Computed values

According to ωB97M-V//ωB97X-D3(BJ), the gas-phase dissociative ionization e⁻ + SiMe2Cl → SiMe2⁺ + Cl + 2 e⁻ (remark: not checked against measurements) has a thermochemical threshold at 0 K of 11.44 eV.